DFT results

isolated Rh adatom on free-standing 1H-phase monolayer MoS2 with one S vacancy in the top surface, strained biaxially by +6% (tensile), adsorption geometry, approach from the underside
functional: r²SCAN+rVV10
Bader charge of Rh: -0.07 e
atomic moment of rhodium by Hirshfeld analysis: 0.02 μ_B
total magnetization: 1 μ_B
distance of closest approach between Rh and S atoms: 2.21 Å
distance of closest approach between Rh and Mo atoms: 2.61 Å